Calculated properties

[r2SCAN with HSE06 band edges] R-niobium pentoxide, Nb monovacancy (V_Nb): unpaired electrons (charge +1) = 0.00, unpaired electrons (charge 0) = 1, unpaired electrons (charge -1) = 2, unpaired electrons (charge -2) = 1, unpaired electrons (charge -3) = 0.00, unpaired electrons (charge -5) = 0.00
[r2SCAN+rVV10 with HSE06 band edges] SrCaSe2 [P4/nmm, tetragonal], Sr-site La (La_Sr) (remark: further charges may be stable): unpaired electrons (charge +1) = 0.00, unpaired electrons (charge 0) = 1
[r2SCAN with HSE06 band edges] SrNb2O6 [P21/c], Nb on Sr's site (remark: further charges may be stable): unpaired electrons (charge +3) = 0.00, unpaired electrons (charge +2) = 1, unpaired electrons (charge +1) = 0.00
[r2SCAN with HSE06 band edges] hafnium titanate (HfTiO4) [I-4m2, tetragonal], Hf monovacancy (V_Hf) (remark: further charges may be stable; By its imaginary polar vibration the perfect crystal would distort at 0 K, and these numbers are for the undistorted form): unpaired electrons (charge +2) = 2, unpaired electrons (charge +1) = 1, unpaired electrons (charge -4) = 0.00
[r2SCAN with HSE06 band edges] CaIn2F8 [C2/m, monoclinic], In-on-Ca antisite (In_Ca): unpaired electrons (charge +1) = 0.00, unpaired electrons (charge 0) = 1, unpaired electrons (charge -1) = 0.00
[r2SCAN with HSE06 band edges] monosodium phosphoramidate (NaPO3NH3) [P6_3, hexagonal], O monovacancy (V_O) (remark: further charges may be stable): unpaired electrons (charge +2) = 0.00, unpaired electrons (charge +1) = 1, unpaired electrons (charge 0) = 0.00
[r2SCAN with HSE06 band edges] Lu2O2(O2) [C2/m, monoclinic], O monovacancy (V_O), site 4i at 0.4 0 0.55: unpaired electrons (charge 0) = 0.00, unpaired electrons (charge -1) = 1, unpaired electrons (charge -2) = 2, unpaired electrons (charge -3) = 1, unpaired electrons (charge -4) = 0.00
[r2SCAN+rVV10 with HSE06 band edges] Zr(HPO4)2·H2O [P2_1/c, monoclinic], H monovacancy (V_H), site 4e at 0.31 0.72 0.83 (remark: further charges may be stable; The perfect crystal gains by a distortion that a defect or a carrier set off in another calculation, so it is probably unstable at 0 K, and these numbers are for the undistorted form): unpaired electrons (charge 0) = 1, unpaired electrons (charge -1) = 0.00
[r2SCAN with HSE06 band edges] IrPTe [Pbca, orthorhombic], P-site C (C_P) (remark: further charges may be stable): unpaired electrons (charge 0) = 1, unpaired electrons (charge -1) = 0.00
[r2SCAN with HSE06 band edges] Sr7Zr(BO3)6 [R-3], Li on Sr's site, site 18f at 0.04 0.46 0.32 (remark: further charges may be stable): unpaired electrons (charge 0) = 1, unpaired electrons (charge -1) = 0.00
[r2SCAN with HSE06 band edges] delafossite silver gallium oxide [R-3m, rhombohedral], O-site C (C_O) (remark: further charges may be stable): unpaired electrons (charge +4) = 0.00, unpaired electrons (charge +3) = 1, unpaired electrons (charge +1) = 3, unpaired electrons (charge 0) = 2, unpaired electrons (charge -1) = 1
[r2SCAN with HSE06 band edges] Sc6WO12 [R-3], interstitial W (remark: further charges may be stable): unpaired electrons (charge +6) = 0.00, unpaired electrons (charge +4) = 0.00, unpaired electrons (charge +3) = 1, unpaired electrons (charge +2) = 2, unpaired electrons (charge 0) = 0.00